r2SCAN predicts that gold solute at the Σ9 (114)[1-10] coincidence-site-lattice symmetric tilt boundary in bcc molybdenum (most compressed Mo substitutional site, solute coverage 1/0.84 nm⁻²) (remark: this method missed its lab check) has a segregation energy from a substitutional site in bulk Mo (negative if bound) of -1.04 eV.